crystal; space group; method; remark; enthalpy of mixing ΔH_mix from the P4/mbm end members Mg2Co2Si and Mg2Rh2Si [meV atom⁻¹]
orthorhombic Mg4CoRh3Si2; Amm2, #38; HSE; doubtful: it includes the strain energy of another functional's geometry; 7.423
orthorhombic Mg4Co3RhSi2; Amm2, #38; DFT-LDA; doubtful: it includes the strain energy of another functional's geometry; 7.794